Computed values

formula & space group & case & functional & surface energy [J/m2] \\
\hline
Ca$_3$CuNi$_2$N$_3$ & No. 66 & (201) facet & PBEsol & 1.58 \\